1. In2BP3 in I-4m2: r2SCAN meta-GGA (remark: doubtful) mean electron effective mass 0.26 m_e
2. ZrZn6 in Fm-3m: rSCAN (remark: doubtful) density of states within about 0.2 eV of the Fermi level 0.736 states/eV per atom
3. LiSr2CuO4 in P4/mmm: HSE06 hybrid DFT theoretical smallest direct gap 2.542 eV, hole mass (harmonic mean over directions) 1.004 m_e, shear modulus (Hill average) 53.80 GPa, Young's modulus (Hill average) 137.0 GPa, elastic constant C11 256.5 GPa, elastic constant C12 29.96 GPa
4. Ti8Mo2NiPt in I4/mmm, +0.75% isotropic strain within the (100) plane: PET-OMAD-S (machine-learned potential) energy relative to the unstrained cell 0.950 meV/atom, mean in-plane stress, positive in tension 1.321 GPa
5. Mg2Pt5Cu in I4/mmm: rVV10 density of states within about 0.2 eV of the Fermi level 0.639 states/eV per atom
6. ZrCuGa in F-43m: rMS-RPBEl volume 18 Å³/atom
7. MoNAs in C2/m: r2SCAN meta-GGA volume 14 Å³/atom
8. ordered Hg0.5Zn0.5S in Pna21, -1% isotropic strain within the (001) plane: optB88-vdW energy relative to the unstrained cell 1.526 meV/atom, mean in-plane stress, positive in tension -1.036 GPa
9. ZnZrRuRh in F-43m: r2SCAN meta-GGA electron-phonon coupling constant λ 0.369, electrons' mean free path at 300 K 6.646 nm
10. ScZnAlO4 in Imma: PET-OMat-S (machine-learned potential) bulk modulus 162 GPa
11. V4AlSnC2 in P-6m2: PET-MAD-S 1.6 (machine-learned potential) volume 13 Å³/atom
12. MgSc2GeO6 in R3: SevenNet-0 (machine-learned potential) elastic constant C44 77.64 GPa, Poisson's ratio (Hill average) 0.289, longitudinal speed of sound in a polycrystal 7.792 km/s, transverse speed of sound in a polycrystal 4.242 km/s, elastic Debye temperature 634.5 K
13. InAlP2 in P3m1, +3% biaxial strain in the (0001) plane: r2SCAN meta-GGA volume 24 Å³/atom
14. FeNi3Al4 in P4/mmm: r2SCAN+SOC theoretical band gap 0.0 eV
15. WTiPd4 in P4/mmm: r2SCAN meta-GGA phonon-limited resistivity at 300 K 23 μΩ cm
16. LiFeF4 in Cmmm, +1.6% [100] uniaxial strain: r2SCANh net magnetic moment 0.0 μB/atom
17. HfTiCo2W2 in Imm2: PET-OMat-S (machine-learned potential) shear modulus (Hill average) 76.60 GPa, Young's modulus (Hill average) 204.1 GPa, Poisson's ratio (Hill average) 0.332, longitudinal speed of sound in a polycrystal 4.882 km/s, transverse speed of sound in a polycrystal 2.446 km/s, elastic Debye temperature 328.4 K
18. MgCdInBi in Pmmm, -1.6% uniaxial strain along [001]: HSE06 hybrid DFT volume 26 Å³/atom
19. MoNi5 in Cmmm: EAM (force field) volume 11 Å³/atom
20. V3Ge in P4/mmm: DFT-LDA (remark: doubtful: it includes the strain energy of another functional's geometry) formation energy -0.3 eV/atom; vs expt.: V3Ge (cubic, Pm-3n): formation enthalpy = -141.2 kJ/mol (298 K)
21. CdSn2I6 in C2/m, +1% [100] uniaxial strain: r2SCAN+rVV10 lowest optical phonon at the zone centre (negative if imaginary) 20.87 cm⁻¹
22. CaLa2Li3 in P4/mmm: DFT-LDA density of states within about 0.2 eV of the Fermi level 1.394 states/eV per atom
23. Mo2O3 in R-3c, +1% [11-20] uniaxial strain: optB86b-vdW theoretical band gap 0.0 eV
24. Au2PdInSb in P3m1: r2SCAN+SOC theoretical band gap 0.0 eV
25. Y6P3TeSe2 in C2/m: HSE06 hybrid DFT volume 24 Å³/atom
26. ordered Sr0.25Ca0.75F2 in Pm-3m: r2SCAN meta-GGA density 3.532 g/cm³, mean distance to the nearest neighbour 2.382 Å, lattice constant a 5.531 Å, mean distance from Ca to its 8 nearest neighbours 2.376 Å, mean distance from Sr to its 8 nearest neighbours 2.454 Å
27. LiBa2AgP2 in P-6m2: r2SCAN meta-GGA volume 26 Å³/atom
28. SnO in Pca21, at a pressure of 4 GPa: rVV10 lowest optical phonon at the zone centre (negative if imaginary) 37.26 cm⁻¹
29. Rb3AuC4N4 in R3c: r2SCAN meta-GGA highest zone-centre vibration of the computed cell 2141 cm⁻¹
30. V5Pt in Cmmm: HSE06 hybrid DFT (remark: without LO-TO splitting) highest zone-center phonon frequency 349 cm-1
31. RbPtO6I in P312, constrained to the KPtO6I lattice: HSE06 hybrid DFT theoretical smallest direct gap 3.864 eV
32. YNi2In in P63/mmc: DFT (PBEsol) elastic constant C33 130.6 GPa, elastic constant C44 46.44 GPa, Poisson's ratio (Hill average) 0.333, longitudinal speed of sound in a polycrystal 4.548 km/s, transverse speed of sound in a polycrystal 2.276 km/s, elastic Debye temperature 294.8 K